Computed values

M-type LuTaO4 (C2/c)
functional: optB86b-vdW
computed widest gap near the Fermi level: 4.107 eV
computed gap between filled and empty levels: 4.107 eV

(001) TaPd2 surface (I4/mmm), 4.2 Å film
functional: HSEsol
remark: doubtful: it includes the strain energy of another functional's geometry
surface energy: 2.53 J/m2

hexagonal KLiSO4, P_O (2-fold site), 1 in 24
functional: vdW-DF-cx
remark: doubtful: it includes the strain energy of another functional's geometry
substitution energy: 5.90 eV

(10-10) Sc4Pd2AuGa surface (R-3m), 6.7 Å film
functional: r2SCAN+SOC
remark: doubtful: it includes the strain energy of another functional's geometry
surface energy: 1.43 J/m2

(101) PtTe surface (P42/mmc), 10.2 Å film
functional: HISS+SOC
ionization energy: 5.52 eV

wolframite-type NiMoO4 (P2/c)
functional: PBEsol+DMFT
remark: not the ground state
largest lasting moment of a d shell in the paramagnet: 1.814 μB
largest instantaneous moment of a d shell: 1.872 μB

CaVB4 (P6/mmm)
functional: TPSS
density of states within about 0.4 eV of the Fermi level: 0.335 states/eV per atom

Hf2SnS4Se2 (P3m1), Bi_S (site 4 of 4), 1 in 16
functional: r2SCAN+D3(BJ)
lattice constant a: 3.688 Å
lattice constant c: 18.28 Å
mean distance from the doped site to its 3 nearest neighbours: 3.015 Å
change in volume per atom: 1.324 %

La4Zn2In (R-3m), (10-11) surface, 8.9 Å film
functional: BEEF-vdW
computed band gap: 0.00 eV

LaPd5P (P4/mmm), Ca_La, 1 in 4
functional: vdW-DF2
density of states within about 0.4 eV of the Fermi level: 0.379 states/eV per atom

SrNi2Ge2 (I4/mmm)
functional: HISS
computed band gap: 0.00 eV
measured: band gap 0 eV (ThCr2Si2 type, a metal, no gap)

LaPtI (P-3m1)
functional: HISS
computed smallest direct gap: 1.559 eV
hole mass (harmonic mean over directions): 0.698 m_e

(010) Zn3SeTe2 surface (Cc), 18.8 Å film
functional: HISS+SOC
electron affinity: 3.36 eV

VW5Mo6 (Immm), neutral V-on-Mo antisite (next to 1 V and 7 W), 24-atom cell, from the pure elements
functional: DFT (PBEsol)
defect formation energy: -0.25 eV

Cu2ZnSnSeTe3 (Cm)
functional: DFT (PBEsol)
remark: without LO-TO splitting
top optical phonon: 204 cm-1

Rh5NiAl4 (P4/mmm), (110) surface, 4.2 Å film
functional: DFT (PBEsol)
work function: 4.90 eV

CdZn3S2Te2 (P-4m2), I substituting for Te, 1 in 8
functional: WC
computed widest gap near the Fermi level: 0.590 eV
computed gap between filled and empty levels: 0.000 eV

Zr2NbPd (P4/mmm)
functional: PET-OMAD-S (machine-learned potential)
elastic constant C44: 47.72 GPa
Poisson's ratio (Hill average): 0.365
longitudinal speed of sound in a polycrystal: 4.575 km/s
transverse speed of sound in a polycrystal: 2.109 km/s
elastic Debye temperature: 266.2 K

Ta2PtAl3 (P63/mmc)
functional: PET-OMat-S (machine-learned potential)
volume: 15.6 Å³/atom

LuCuIn (P31m), Zr_Lu, 1 in 9
functional: DFT-LDA
density of states within about 0.4 eV of the Fermi level: 0.433 states/eV per atom

2H-SnS2 (P-3m1), Se substituting for Sn, 1 in 9
functional: DFT (r2SCAN)
remark: doubtful: it includes the strain energy of another functional's geometry
substitution energy: 2.61 eV

V5Ru2 (C2/m)
functional: TM
computed band gap: 0.00 eV

Y8ZnTe4Se3 (R-3m)
functional: DFT-LDA
density of states within about 0.4 eV of the Fermi level: 0.472 states/eV per atom

Ag5Pd3 (C2/m)
functional: AM05
density of states within about 0.4 eV of the Fermi level: 0.421 states/eV per atom